DFT results

W<sub>2</sub>NiAl<sub>3</sub> [R-3m]
functional: EAM (force field)
remark: doubtful: it relaxed to a cell whose proportions differ from the given one's by over 8%
volume: 15.3 Å³ per atom